| compound | symmetry | system | theory | V/N [Å³ per atom] |
|---|---|---|---|---|
| HgZnSTe | I212121 | +1.5% uniaxial strain along [001] | DFT (LDA) | 26 |
| BaPt2Au4 | I4/mmm | - | HSE03 | 20 |